Calculated properties

1. GaAs0.3125Sb0.6875/In0.1875Al0.8125As on a (001) In0.25Ga0.75As substrate: HSE06+SOC electron barrier from the first layer into the second 0.00845 eV, hole barrier from the first layer into the second 1.21 eV, theoretical first layer's gap 0.727 eV, theoretical second layer's gap 1.95 eV
2. Pm-3m VRh3 (110)/R-3c LaAlO3 (11-20) stack: r2SCAN+rVV10 (remark: this method failed a lab check: work of separation) work of separation 2.46 J/m²
3. Fm-3m Al(100) on Pnma SrHfO3(001), fit 4: r2SCAN+rVV10 (remark: this method failed a lab check: work of separation) work of separation 1.34 J/m²
4. C2/c LuNbO4 (110)/P42/mnm ZnF2 (100) stack: r2SCAN+rVV10 with HSE06 band edges valence offset (film less substrate) 2.54 eV, conduction offset (film less substrate) 1.59 eV
5. Im-3m K(100) on Fm-3m NaF(100): r2SCAN+rVV10 (remark: this method failed a lab check: work of separation) work of separation 0.0939 J/m²
6. In0.625Ga0.375As0.6875P0.3125/AlAs on a (001) In0.05Ga0.95As substrate: HSE06+SOC electron barrier from the first layer into the second 0.467 eV, hole barrier from the first layer into the second 0.607 eV, theoretical first layer's gap 0.907 eV, theoretical second layer's gap 1.98 eV
7. La0.5Bi0.5Al0.25Sc0.75O3/NaNbO3 on a (001) NaNbO3 substrate: a dielectric-dependent hybrid+SOC (remark: this method failed a lab check: barrier for electrons) electron barrier from the first layer into the second -0.972 eV
8. Fm-3m DyH2(111) on P-3m1 CaO2H2(0001): r2SCAN+rVV10 (remark: this method failed a lab check: work of separation) work of separation 0.492 J/m²